compound, space group, functional, remark, m_e* [m₀]
Mg3PCl3, Pm-3m, TASK, -, 0.40
Cs3H2F, P-3m1, WC, -, 0.53
ordered Lu2Te0.5S2.5, Pm, DFT (PBEsol), -, 0.46
BiSb3In4O12, Pm, r2SCAN+D4, -, 0.69
Sr3PtO4, I4/mmm, DFT (PBEsol), -, 0.79
CsKZrF6, P312, r2SCAN meta-GGA, -, 0.67
Au2SiS3, Cmc21, rVV10, -, 0.44
Ba3MoS6, C2/m, r2SCAN meta-GGA, doubtful: the gap is so narrow that the bands may be inverted, 0.47
Pb3MgSe4, P4/mmm, HSE06 hybrid DFT, -, 0.15
ZrSn2Se6, P-3m1, rev-vdW-DF2, doubtful: the gap is so narrow that the bands may be inverted, 0.41
BaAs2O4, R-3m, rVV10, doubtful: two programs disagree under rVV10, 1.90
BeMg3SeTe3, Cm, vdW-DF3-opt1, -, 0.23